InGaZnO4 with an amorphous structure, reaction Zn-O + HCl → Zn-Cl + H-O of one molecule with one Zn-O bond, at one 2.01 Å bond picked as typical, with the attacked Zn bonded to 4 O, and the leaving O to 2 Zn and 2 In at angles of 107°, 118° and 127° to the bond, before the molecule comes
functional: r2SCAN+rVV10
remark: a learned potential made the glass
Bader charge of the attacked Zn: 1.27 e
Bader charge of the leaving O: -1.28 e

ZnSnO3 with an amorphous structure, reaction Zn-O + HCl → Zn-Cl + H-O of one molecule with one Zn-O bond, post-reaction, one 1.93 Å Zn–O bond taken as typical, attacked Zn bonded to 4 O, leaving O to 3 Zn and 1 Sn angled at 110°, 119°, 126° from the bond
functional: r2SCAN+rVV10
remark: a learned potential made the glass; other bonds change too; the molecule falls apart with no barrier; the attacked bond doesn't fully break
Bader charge of the attacked Zn: 1.29 e
Bader charge of the leaving O: -1.29 e
Bader charge of the molecule's Cl: -0.64 e
Bader charge of the transferred H: 0.65 e